* low-cristobalite SiO₂(101) with 4.9 single silanol groups per square nanometre, reaction O-H* + SiMe3Cl → O-SiMe2Cl* + CH4 (first ligand exchange), 1.63 nm² cell: HSE06-D3(BJ)//r2SCAN+rVV10 (remark: r2SCAN+rVV10 missed its lab check on barriers; a lower path may exist; other bonds change too) surface reaction barrier from the adsorbed reactant, E_act 1.95 eV, transition state energy with respect to the isolated reactants 1.33 eV, Ea,rev (from adsorbed products) 3.00 eV, ΔE‡_overall, largest rise from any state to a subsequent one, desorption step included 1.95 eV
* Al3Nb (I4/mmm), 0.2 at.% excess Al, D022 structure: r2SCAN + dilute-defect thermodynamics (remark: this method missed its lab check on diffusion in compounds; uses lower magnetic states in which it wasn't relaxed) Ea = E_f + Em for diffusion in the ab plane mediated by Nb antisite-vacancy pairs at 300 °C, effective value 8.15 eV
* amorphous SiO₂ film with W(110) top and bottom electrodes and 1.8 × 10¹⁴ cm⁻² of extra oxygen, O atom (bonded to 2 Si at 1.62 to 1.63 Å with an angle of 133°; 3.2 Å into the amorphous SiO2 from the electrode's outer plane) in a stack: LAK ΔSCF on r2SCAN geometries (remark: atoms' shifts narrowly missed their lab check; one small model of the interface; the stack has a lower, rebuilt form; the shift's zero is unsure by a few tenths of an eV) O 1s core-electron binding energy shift (ΔCEBE), zeroed at the mean for amorphous SiO₂ lying 3 to 5.5 Å from the metal -0.29 eV
* Cl-covered Mo(100) at a coverage of 7.6 Cl atoms/nm², starting from the clean surface, 0.79 nm² cell: r2SCAN+rVV10 (remark: r2SCAN+rVV10's magnetism here may be an artefact; this method missed its lab check on level shifts) work function 5.27 eV, ΔΦ relative to the unmodified surface 1.12 eV
* InGaZnO₄ glass, reaction Zn-O + H2O → Zn-OH + H-O of one molecule with one Zn-O bond, at one 1.99 Å bond picked for a low product, with the attacked Zn bonded to 4 O, and the leaving O to 1 Ga, 1 Zn and 1 In at angles of 100° and 116° to the bond: r2SCAN+rVV10 (remark: a learned potential made the glass; other bonds change too; the molecule falls apart with no barrier; includes a lasting rearrangement of the glass) reaction-energy zero-point correction ΔZPE (free gas and pristine glass as reference) 0.13 eV
* aqueous cleavage of the Si-O bond of SiF3-OSi(CH3)3 (a cluster model of a silylated oxide or low-k film) by HF, 3 further explicit waters, etchant at 1 mol/L, associative path: ωB97M-V/SMD//B3LYP-D4 (remark: this method missed its lab check) gas-phase electronic term ΔE‡_gas of the Gibbs energy of activation at 25 °C 100.0 kJ/mol, continuum solvation contribution to ΔG‡ at 25 °C -46.4 kJ/mol, zero-point component ΔE_ZPE of the Gibbs activation energy at 25 °C -7.2 kJ/mol, thermal enthalpy term ΔH‡_therm of the Gibbs energy of activation at 25 °C -0.2 kJ/mol, −TΔS‡ at 25 °C -2.9 kJ/mol
* O₂_i molecule in a-In-Ga-Zn-O at an In:Ga:Zn atomic ratio of 3:1:1, at a site beside a void where it rests at charge 0 as a triplet O2 molecule, with O bonded to no metal, and O bonded to no metal, Fermi level at the conduction band minimum, against O2 gas: HISS (remark: a learned potential made the glass; not checked against measurements, and a related check on crystals missed; without dispersion; one site in one model) E_f (q = 0) 1.14 eV
* isolated Cr⁰–Ir⁰ atom pair, lowest electronic state found: scalar-relativistic r2SCAN HOMO level at 0.3 Å separation -5.57 eV, HOMO level at 0.35 Å separation -6.15 eV, HOMO level at 0.4 Å separation -3.61 eV, HOMO level at 0.45 Å separation -3.73 eV, HOMO level at 0.5 Å separation -3.64 eV, HOMO level at 0.6 Å separation -3.76 eV
* HfO₂(-111) (monoclinic, hydroxylated, 2.3 terminal OH nm⁻² + 2.3 bridging OH nm⁻²), O atom (bonded to Ru; one of 2 alike) of intact adsorbed RuO4, coverage 0.76 per nm²: r2SCAN on r2SCAN+rVV10 geometries ground-state Bader charge of O -0.52 e, range of initial-state O 1s core-level shifts among like atoms (max − min) 0.13 eV
* B20 CoSi (P2₁3, #198): r2SCAN with spin–orbit coupling (remark: not checked against measurements) ρλ at constant λ 115 ×10⁻¹⁶ Ω m²
* dissociation of SnCl(NH₂)₂ into Sn(NH₂)₂ and Cl in the gas phase: PBE0-D3(BJ)//ωB97X-D3(BJ) (remark: not checked against measurements) bond dissociation energy D_0 2.18 eV
* H₂O/Cu(110), clean surface, coverage 0.93 per nm², intact: rev-vdW-DF2 shortest bond from adsorbate O to surface Cu 2.16 Å
* Al(CH₂CHCH₂)(C₂H₅)₂* dissociation into Al(CH₂CHCH₂)(C₂H₅)* and C₂H₅* on the Al/Rh-terminated RhAl(110) surface: rev-vdW-DF2 r(Al···C) of the scissile bond in the transition structure 2.80 Å, rigid-slab imaginary frequency at the first-order saddle point, given as a positive number 20 cm⁻¹, net atomic Bader charges summed over the adsorbate in the transition state 0.32 e, zero-point energy contribution to the forward activation barrier -0.02 eV
* wurtzite GaN with Zn on 25% of the cation sites and Zr on 25% of the cation sites, stress-free, one quasi-random Ga24Zn12Zr12N48 cell, single domain: DFT-LDA (remark: not checked against measurements) C11 269 GPa, C12 143 GPa, C13 124 GPa, C33 197 GPa, C44 69 GPa
* the gas-phase reaction Pt(MeCp)2 → Pt(MeCp) + MeCp: a collision-limit estimate on r2SCAN-D4//PBE0-D3(BJ) (remark: not checked against measurements) upper limit of log10 k∞ (k∞ in s⁻¹) at 200 °C -12.1, upper limit of log10 k∞ (k∞ in s⁻¹) at 300 °C -6.3, upper limit of log10 k∞ (k∞ in s⁻¹) at 400 °C -2.2
* α-AlF₃(01-12) (CN = 5 site), reaction Al* + 3 F* + 2 H2(g) → Al vacancy + AlH2F(g) + 2 HF(g) at a top Al atom (originally bonded to 5 F), 1.92 nm² cell: r2SCAN+rVV10 (remark: this method missed its lab check on which materials etch) overall ΔE per removed atom 9.16 eV